Simulation summary

Formula, Space group, Case, Functional, Remark, Formation enthalpy [eV]
tetragonal Cs₂RuCl₂Br₄, "I4/mmm, No. 139", "neutral V_Cl center, pure-element reservoirs, 36-atom supercell", GGA-PBEsol, -, 1.72
TaReSi, P31m, "neutral Re-on-Si antisite (6-fold site), 27-atom cell, from the pure elements", r²SCAN, -, 2.79
RbGaP, C2/m, "neutral Rb vacancy, 36-atom cell, from the pure elements", r²SCAN, -, 1.04
orthorhombic Cu₂PdSn, "Pmn2₁, No. 31", "neutral Pd_Sn center, pure-element reservoirs, 32-atom supercell", HSE, doubtful: it includes the strain energy of another functional's geometry, 0.28
rhombohedral MgZn₆Te₇, "R3m, No. 160", "neutral V_Zn center (site 6 of 6), pure-element reservoirs, 42-atom supercell", PET-MAD-S 1.6+D3(BJ) (machine-learned potential), -, 2.54
monoclinic Na₄MgSi₂Se₆, "C2, No. 5", "neutral Se_Na center (site 1 of 4), pure-element reservoirs, 26-atom supercell", GGA-PBEsol, -, 3.39
Ba3Sr2Ca, Cmmm, "neutral Ba-on-Sr antisite, 24-atom cell, from the pure elements", GGA-PBEsol, -, -0.01
orthorhombic Cd₂SSe, "Pmm2, No. 25", "neutral V_Cd center (site 2 of 6), pure-element reservoirs, 32-atom supercell", HSE, doubtful: it includes the strain energy of another functional's geometry, 5.10